| Formula | Space group | Functional | Remark | Result |
|---|---|---|---|---|
| Y2GeC | #194 | r2SCAN+SOC | - | calculated electronic band gap 0.0 eV |
| Au2AlBSe4 | #82 | GGA-PBEsol | doubtful: the gap is so narrow that the bands may be inverted | average electron effective mass 0.05 mₑ |